| Formula | Space group | System | Functional | Bader charge of As (ground state) [e] | Change in the Bader charge of As (from the perfect crystal) [e] |
|---|---|---|---|---|---|
| zinc-blende GaAs | F-43m | Cu on Ga's site next to O on As's site, charge -1, atom: As with 1 Cu at 2.30 Å and 3 Ga at 2.41 to 2.43 Å, 2.3 Å from the defect | r2SCAN | -0.61 | 0.06 |